Task: estimate the r²SCAN result for a Ga atom (bonded to 5 O at 1.89 to 1.99 Å) in a-InGaZnO4 cooled at a rate of 270 × 10¹² K/s (defect-free, melt-quenched sample 6) (remark: such values missed their lab check; a learned potential made the glass; the sign means little, as η is near 1).
Answer: ⁷¹Ga C_Q -11.1 MHz and quadrupolar asymmetry parameter ηQ 0.99

Task: estimate the LAK on r2SCAN geometries result for a Ga atom (neighbours O at 1.84, 1.91, 2.07 and 2.20 Å; H at 1.68 Å; nearest metal Zn at 2.91 Å; 1.68 Å from the defect) at an O vacancy holding one H (charge +1; as H on metal; the missing O was bonded to 1 In, 1 Ga and 1 Zn; nearest metals Ga at 1.8 Å, Zn at 1.9 Å, In at 2.2 Å, In at 3.5 Å and Ga at 3.5 Å) in non-crystalline In–Ga–Zn oxide with [In]:[Ga]:[Zn] = 2:1:2 (remark: such values missed their lab check; a learned potential made the glass).
Answer: ⁷¹Ga C_Q -20.1 MHz and quadrupolar asymmetry parameter ηQ 0.85

Q: What does HSE06 on r2SCAN geometries give for a Ga atom (bonded to 4 O at 1.83 to 1.86 Å) in amorphous ternary oxide containing gallium and zinc in a mole ratio of 2 to 1 (defect-free, melt-quenched sample 1) (remark: such values missed their lab check; a learned potential made the glass)?
A: The ⁷¹Ga C_Q is -9.9 MHz.

Q: What does HSE06 on r2SCAN geometries give for a Ga atom (neighbours O at 1.78, 1.94 and 1.95 Å; H at 1.54 Å; nearest metal Ga at 3.08 Å; 1.54 Å from the defect) at interstitial H (charge -1; as H on metal; nearest metals Ga at 1.5 Å, Ga at 1.9 Å, Ga at 3.1 Å, Ga at 3.6 Å and In at 3.8 Å) in amorphous In-Ga-Zn oxide (In:Ga:Zn = 2:3:1) (remark: such values missed their lab check; a learned potential made the glass; usually not the lowest form at this charge; includes a lasting rearrangement of the glass)?
A: The ⁷¹Ga C_Q is -26.9 MHz and the quadrupolar asymmetry parameter ηQ is 0.89.